First-principles data

Formula  Symmetry  System  Functional  Remark  Result  measured
ZnSnWSe5  No. 5  -  r²SCAN+rVV10  -  net magnetization 0.0 μB/atom  -
Be2NH  No. 166  -  SCAN  -  volume per atom 7 A^3/atom  -
CoGaSn2Sb3  No. 166  -  r²SCAN+rVV10  -  volume per atom 27 A^3/atom  -
ScGaTe2Se  No. 12  -  r²SCAN+rVV10  -  E_form -1.0 eV per atom  -
HfTaNb2S2  No. 99  -  MS2  -  bulk modulus K 83 GPa  -
MnF2  No. 205  -  r²SCAN+U+rVV10, by a search for non-collinear orders  -  net magnetic moment (non-collinear calculation) 0.00 μB per formula unit  -
V2CrC2  No. 139  -  r2SCAN meta-GGA  -  energy above the lowest-energy combination of other phases 45 meV/atom; density of states at the Fermi level 0.43 per eV per atom  -
LuV2Fe10  Immm  -  r2SCAN meta-GGA  -  density 8.06 g/cm3; energy above the lowest-energy combination of other phases 60 meV/atom; E_coh 4.67 eV per atom; density of states at the Fermi level 0.50 per eV per atom  -
ScMnSi  No. 189  (21-30)-oriented surface  r2SCAN meta-GGA  -  surface formation energy 1.8 J m-2  -
WNi3Cu2  Pmmn  -  r2SCAN meta-GGA  -  E_form 0.0 eV per atom  -
Co5Si3  I4/mcm  -  r2SCAN meta-GGA  -  volume per atom 11 A^3/atom  -
HfMoRu  No. 11  -  r2SCAN meta-GGA  -  calculated band-gap energy 0.0 eV  -
InTi3N5  P-1  -  r2SCAN meta-GGA  -  E_form -1.3 eV per atom  -
MgAl4Sb5  No. 82  -  r2SCAN meta-GGA  -  E_form -0.2 eV per atom  -
CuCoF8  No. 15  -  r2SCAN meta-GGA  -  calculated minimum direct band gap 0.25 eV  -
anatase IrO2  -  -  r2SCAN meta-GGA  -  maximum local moment m_max 0.08 Bohr magnetons; magnetization 0.06 T; abs(P(E_F)) 21 %  -
Pb5O4  No. 59  -  r²SCAN+rVV10  -  E_form -1.1 eV per atom  -
Sr2MoOS3  No. 1  -  r2SCAN meta-GGA  the magnetic order is undecided  maximum local moment m_max 0.38 Bohr magnetons; magnetization 0.01 T; abs(P(E_F)) 53 %; energy by which FM order is favored over the best competing order 0.0 meV per magnetic atom  -
Cd3RhO6  No. 206  -  r2SCAN meta-GGA  -  volume per atom 13 A^3/atom  -
Ti2Ga2N  No. 12  -  r2SCAN meta-GGA  -  volume per atom 13 A^3/atom  -
Ir2VO6  P42/mnm  -  r2SCAN meta-GGA  -  volume per atom 10 A^3/atom  -
Y7Zn2H10  No. 139  -  DFT (PBEsol)  -  E_form -0.7 eV per atom  -
Nb3SiC  No. 63  (130)-oriented surface  r2SCAN meta-GGA  -  surface formation energy 1.9 J m-2  -
Mn4Fe  I4/m  -  r2SCAN meta-GGA  -  maximum local moment m_max 3.36 Bohr magnetons; magnetization 0.00 T; abs(P(E_F)) 0.00 %; energy by which FM order is favored over the best competing order -193 meV per magnetic atom  -
KMnO2  No. 122  -  r2SCAN meta-GGA  -  net magnetization 0.0 μB/atom  -
In2TeSe2  No. 109  -  r²SCAN+rVV10  -  E_form -0.6 eV per atom  -
MoFe2B4  Immm  -  r2SCAN meta-GGA  -  maximum local moment m_max 1.92 Bohr magnetons; magnetization 0.00 T; abs(P(E_F)) 0.00 %; energy by which FM order is favored over the best competing order -86 meV per magnetic atom  -
Ba3Sc4O9  P63/m  -  r2SCAN meta-GGA  -  shear modulus 57 GPa; elastic modulus 147 GPa  -
TiTa2W2B4C3  No. 187  (11-20)-oriented surface  r2SCAN meta-GGA  -  surface formation energy 3.6 J m-2  -
TiRuO4  No. 13  -  r2SCAN meta-GGA  -  maximum local moment m_max 1.05 Bohr magnetons; magnetization 0.00 T; energy by which FM order is favored over the best competing order -17 meV per magnetic atom  -
Si3As2S3  P-1  -  r²SCAN+rVV10  -  E_form -0.4 eV per atom  -
NaCl-type AgI  -  -  r²SCAN+rVV10  -  bulk modulus K 43 GPa  bulk modulus 26 GPa (B1, 298 K, high-pressure phase, extrapolated to zero pressure, Birch-Murnaghan fit with K0' assumed 5.4, high-pressure X-ray diffraction)